We ran CCSD(T)//ωB97X-D3(BJ) on the reaction WClBr₂(g) → WBr₂(g) + Cl(g) (remark: not checked against measurements) and found that its bond dissociation energy at 0 K is 4.36 eV.
We ran r2SCAN+rVV10 on one N2 molecule in borophosphosilicate glass with three B and two P to 14 Si (modelled as Si28B6P4O75) (at one cell's bottleneck, in a ring of 5 Si, 1 B, 1 P and 7 O atoms, centred 2.26 Å from the nearest atom of the undisturbed glass, closest contact N to B 2.54 Å, at the transition state) (remark: the glass is a bond-switching model) and found that its harmonic wavenumber of the guest with the glass held still (highest mode) is 2480 cm-1, its harmonic wavenumber of the guest with the glass held still (2nd highest mode) is 270 cm-1, its harmonic wavenumber of the guest with the glass held still (3rd highest mode) is 230 cm-1, its harmonic wavenumber of the guest with the glass held still (4th highest mode) is 180 cm-1 and its harmonic wavenumber of the guest with the glass held still (5th highest mode) is 140 cm-1.
We ran transition-state theory on r2SCAN+rVV10 on the reaction Si-O + H2 → Si-H + H-O of one molecule with one Si-O bond in H-free amorphous silicon oxycarbide with 9 at.% C (Si₄₂C₁₀O₆₄ model) (at one 1.68 Å bond picked for a low product, with the attacked Si bonded to 3 O and 1 C, and the leaving O to 2 Si at an angle of 125° to the bond) (remark: not checked against measurements; the glass is a bond-switching model; may be several orders of magnitude too high; no tunnelling or back reaction) and found that its log10 of the rate constant in s⁻¹ (once the molecule is beside the bond, 25 °C) is -17.3 and its log10 of the rate per bond in s⁻¹ (in equilibrium with the gas at 1 bar, 25 °C) is -18.6.
When Pca2_1 ZrO₂:(Y,Si) with 6.25% Y and 3.12% Si on the cation sublattice and 1.56% charge-compensating V_O on the O sublattice (stress-free, one quasi-random Zr29Y2SiO63 cell) is calculated with r²SCAN (remark: not checked against measurements), the lattice constant a is 5.287 Å, the lattice constant b is 5.089 Å and the lattice constant c is 5.116 Å.
When a stack of Al2O3 on Ga-terminated GaAs(001) (interface 1, the upper cation-terminated (001) face of GaAs against Al2O3) is calculated with r²SCAN (remark: one small model of the interface; the same calculation in HSE06 missed its lab check), the valence band offset (VBM of GaAs less that of amorphous Al2O3) is 2.14 eV and the conduction band offset (CBM of amorphous Al2O3 less that of GaAs) is 1.38 eV.
We ran transition-state theory on r2SCAN+rVV10 on MoOF4 adsorbed on a full inhibitor layer of butanethiol (bound by BuSH → C4H9* + S* + ½ H2; 2.7 per nm²) on bare W(110) (1.48 nm² cell, gas at 10 Pa) (remark: not checked against measurements; the inhibitors move aside, over an unknown barrier; with estimated vibrations) and found that its log10 of the equilibrium fractional coverage by the intact molecule, ignoring reactions (400 °C) is 0.0.
When the reaction Me-amd* → CH3NC(CH3)NCH2* + H* on Co/Si-terminated CoSi(100) (Me-amd: N,N'-dimethylacetamidinate) is calculated with harmonic transition-state theory on optB88-vdW//rev-vdW-DF2 (remark: the same calculation in rev-vdW-DF2 missed its lab check on barriers), the log10 of the forward rate constant in s⁻¹ (200 °C) is 5.5, the log10 of the forward rate constant in s⁻¹ (300 °C) is 6.7, the log10 of the forward rate constant in s⁻¹ (400 °C) is 7.6 and the log10 of the backward rate constant in s⁻¹ (300 °C, per site at unit coverages) is 9.7.
When substitutional O (O_Cu) in the off-centre configuration in cubic copper (space group Fm3̄m) is calculated with RPBE + defect scattering theory, the residual resistivity in the dilute limit is 7.72 μΩ cm per at.%.
We ran r²SCAN on fluorine trapped by the nickel vacancy in cubic trinickel silicide (space group Pm3̄m) (F next to 1 Si and 2 Ni) (remark: not checked against measurements) and found that its binding energy of interstitial F to the vacancy (positive if they attract, without zero-point energy) is 2.26 eV and its binding energy of interstitial F to the vacancy (positive if they attract, with zero-point energy) is 2.29 eV.
When Ir (space group Fm-3m) (under a constant hydrostatic pressure of 4 GPa, in tension along [100], other stresses relaxed, stress and strain counted from the hydrostatic state) is calculated with r²SCAN (remark: past the first instability in r2SCAN), the transverse strain (along [010], at 27.5% tensile strain) is -5.6 %, the transverse strain (along [010], at 30% tensile strain) is -5.9 % and the transverse strain (along [010], at 32.5% tensile strain) is -6.3 %.
We ran r2SCAN+rVV10 on a free-standing (-201) film of 10 cation layers cut from θ (C2/m) Al2O3 (indexed on a 11.8 × 2.9 × 5.6 Å cell, bare) (remark: not checked against measurements) and found that its surface energy (mean of both faces) is 1.64 J/m², its energy relative to the bulk α (corundum, R-3c) phase is 286.6 meV per cation, its energy of the crystal that it was cut from relative to the bulk α (corundum, R-3c) phase is 76.9 meV per cation and its magnitude of the difference between its faces' vacuum levels is 0.00 eV.
When the reaction H2* + Br* → HBr* + H* on Si-terminated C49-TiSi2(021) (axes a < c < b) is calculated with RPBE//rev-vdW-DF2, the activation barrier from the separately adsorbed reactants is 1.48 eV.